Computed values

formula  symmetry  system  method  result
NbMoCo2Si2  Pmn2_1  -  PBEsol  electronic DOS in a window of about ±0.4 eV centered on the Fermi energy 0.655 states/eV per atom
PtS2  P-3m1  +3% axial strain in the [1-100] direction  LDA  lowest zone-centre optic mode frequency (negative when imaginary) 279.5 cm^-1